Computed values

AgTaCl7 in P2_1/m
functional: r²SCAN+rVV10
remark: the magnetic order is undecided
highest magnetic moment on any atom: 0.38 μ_B
μ_0M_s: 0.05 T
lowest energy among non-FM spin configurations, referenced to FM: 0.0 meV per magnetic atom

Tl2Si2S5 in I-4
functional: r2SCAN
ΔHf: -0.7 eV/atom

B33 HfPt in Cmcm
functional: r2SCAN
density: 16.63 g/cm3
energy relative to competing phases: -158 meV per atom
cohesive energy: 7.24 eV/atom
electronic DOS g(EF): 0.40 per eV per atom

Zr2Co3Bi2 in P-4m2
functional: r2SCAN
net magnetic moment μ: 0.4 Bohr magnetons per atom

LuCuSi in P-6m2
functional: r2SCAN
B0: 103 GPa

Th3Pt3Bi4 in I-43d
functional: r2SCAN
V/N: 26 Å³ per atom

K2Pb2TeSe2 in I212121
functional: r²SCAN+rVV10
V/N: 33 Å³ per atom

CaC2 in I4/mmm
functional: r2SCAN
net magnetic moment μ: 0.0 Bohr magnetons per atom

La2PtSi3 in Fddd
functional: r2SCAN
V/N: 22 Å³ per atom

Na2C2O5 in Amm2
functional: HSE06
calculated E_gap: 6.2 eV

Mn2Fe2Ge in I4/mmm
functional: r2SCAN
ΔHf: 0.0 eV/atom

Rb4Mn7As6 in C2
functional: r²SCAN+rVV10
V/N: 24 Å³ per atom

vanadium disilicide in I4/mmm
functional: r2SCAN
net magnetic moment μ: 0.0 Bohr magnetons per atom

RbIn3S5 in P2/m
functional: r²SCAN+rVV10
density: 4.44 g/cm3
energy relative to competing phases: -6 meV per atom
cohesive energy: 3.66 eV/atom

Pb2MgF6 in P42/mnm
functional: HSE06
calculated E_gap: 5.4 eV

V2BrCl3 in Pmmn
functional: r²SCAN+rVV10
calculated E_gap: 2.0 eV

CaPb2Br6 in R-3m
functional: r²SCAN+rVV10
net magnetic moment μ: 0.0 Bohr magnetons per atom

vanadium borate in C2/m
functional: PBE
density: 4.55 g/cm3
energy relative to competing phases: 88 meV per atom
cohesive energy: 6.44 eV/atom

PtCOI2 in P-1
functional: r²SCAN+rVV10
V/N: 29 Å³ per atom

AgHgMnI5 in P2_1
functional: r²SCAN+rVV10
V/N: 35 Å³ per atom

PrGa in Cmcm
functional: r2SCAN
Pr d-orbital density of states at the Fermi level: 1.07 per eV per Pr atom

MnReBr2Cl4 in C2
functional: r²SCAN+U
highest magnetic moment on any atom: 4.48 μ_B
μ_0M_s: 0.00 T
lowest energy among non-FM spin configurations, referenced to FM: -11 meV per magnetic atom

CsAl2F7 in Cmcm, compare: mixture
functional: PBEsol
volume V from the PBE functional revised for solids (PBEsol): 14.39 Å³ per atom
E_form at the PBEsol level: -3.439 eV/atom

BeSnF4 in P4/n
functional: r²SCAN+rVV10
calculated difference between the minimum direct gap and the fundamental band gap of the freestanding monolayer: 0.13 eV
single-layer E_vac − E_VBM (E_vac − EF for a metal): 6.78 eV
vacuum level difference across the freestanding monolayer: 0.00 eV
calculated band gap increase from bulk to freestanding monolayer: 0.98 eV
areal magnetization of an isolated monolayer: 0 μB per nm²